First-principles data

With PBEsol, we obtain for NaAlSe$_2$ (I4/mcm) an orientationally averaged electronic relative permittivity ε$_r$,∞ of 5.891, a n$_∞$ (orientational average) of 2.427 and a birefringence n$_∥$ − n$_⊥$ relative to the optic axis of 0.216.

Calculations on Hg$_3$ZnSe$_4$ (R3m) ((11$\bar{2}$0) plane strained biaxially by +1%) with r2SCAN yield a strain energy E$_s$ of 1.389 meV/atom and an avg. in-plane stress (+ = tension) of 0.808 GPa.

Calculations on Pb$_5$SnS$_5$Se (P3m1) ((0001) plane strained biaxially by +2.4%) with r2SCAN yield a lowest zone-center optical phonon frequency (negative if imaginary) of -63.74 cm⁻¹.

Calculations on CsK$_2$InCl$_6$ (R$\bar{3}$) with HSE06 yield a highest phonon frequency at q = 0 for the cell used in the calculation of 268.0 cm⁻¹ and an alloy formation enthalpy from the R$\bar{3}$ parent compounds K$_3$InCl$_6$ and Cs$_3$InCl$_6$ of 10.51 meV/atom.

With PET-OMat-S (machine-learned potential), we obtain for KRhTe$_2$ (R$\bar{3}$m) a volume per atom of 29 Å³/atom.

Calculations on W$_2$MoS$_4$Se$_2$ (P$\bar{6}$m2) with MS0 (remark: doubtful: it includes the strain energy of another functional's geometry) yield a formation enthalpy of -0.7 eV atom⁻¹.

Calculations on LiNa$_2$SbSeS$_3$ (Cm) with PBEsol yield a formation enthalpy of -0.8 eV atom⁻¹.

With PBEsol0, we obtain for ZrAuAl (F$\bar{4}$3m) a theoretical energy gap of 1.5 eV.

With OFR2, we obtain for Y$_3$AlN (Pm$\bar{3}$m) (in the Sc$_3$AlN lattice) a near-Fermi-level density of states (DOS, window half-width ≈ 0.2 eV) of 0.295 states/eV per atom.

Calculations on SO$_2$ (P1) with r2SCAN+D3(BJ)-ATM yield a theoretical energy gap of 3.0 eV.

Calculations on WAlO4 (P21/c) with PBEsol yield a compression modulus of 235 GPa.

With HSE06, we obtain for Ga$_2$Al$_4$N$_5$P (P3m1) a θ$_D$^el of 701.7 K.

With PET-OMAD-S (machine-learned potential), we obtain for ZrNbMo$_2$Ge$_2$ (P4mm) (remark: without LO-TO splitting) a top zone-centre optical mode of 263 cm⁻¹.

With r2SCAN, we obtain for ZrNbC$_2$ (R$\bar{3}$m) a bulk resistivity at room temperature of 23 μΩ·cm. Experiment gives Zr0.5Nb0.5C (alloy, Fm-3m) a resistivity of 68 μΩ cm (before irradiation).

With SevenNet-l3i5 (machine-learned potential), we obtain for Sr2Cu (I4/mmm) a compression modulus of 22 GPa.

Calculations on CMo$_2$ (P$\bar{3}$m1) with HSEsol yield a volume per atom of 12 Å³/atom.

With PET-OMAD-S+D3(BJ) (machine-learned potential), we obtain for Li2Ga2S2TeSe (C2) a transverse acoustic velocity v$_T$ in polycrystalline form of 2.091 km s⁻¹ and a θ$_D$^el of 250.4 K.

With OFR2, we obtain for Pt$_3$Al (Pm$\bar{3}$m) ((001) plane strained biaxially by -2.4%) a near-Fermi-level density of states (DOS, window half-width ≈ 0.2 eV) of 0.650 states/eV per atom, a ⟨v$_F$⟩ of 3.954 10⁵ m/s and an avg. in-plane stress (+ = tension) of -10.01 GPa.

Calculations on CuBSSe (I212121) with PBEsol (remark: without LO-TO splitting) yield a top zone-centre optical mode of 638 cm⁻¹.

With LDA, we obtain for Cd$_2$AsI (I$\bar{4}$2d) (pressurized to 2 GPa) a volume per atom of 30 Å³/atom.

With r2SCAN, we obtain for CaLaRu$_2$Sn$_2$ (P4mm) a phonon-limited basal-plane resistivity at 300 K of 59.86 μΩ·cm, a c-axis ρ$_e$-ph at 300 K of 97.05 μΩ·cm, an electron-phonon coupling parameter of 0.320 and an average distance an electron travels between collisions at 300 K of 3.997 nm.

With PBEsol, we obtain for TaAu$_5$ (P$\bar{6}$2m) a compression modulus of 197 GPa.

With r2SCAN, we obtain for Ag2ZnSnTe4 (I-42m) a lowest zone-center optical phonon frequency (negative if imaginary) of 33.84 cm⁻¹, an average κ$_L$ at 300 K of 1.885 W/mK, a 300 K lattice thermal conductivity (LTC) transverse to the c axis of 2.030 W/mK, a lattice thermal conductivity κ$_L$ along c at 300 K of 1.593 W/mK and a κ$_l$,avg (300 K, no isotope scattering) of 1.896 W/mK.

With HSE06, we obtain for Mg$_2$Zn$_2$CdO$_5$ (Cm) a CBM effective mass of 0.30 m0.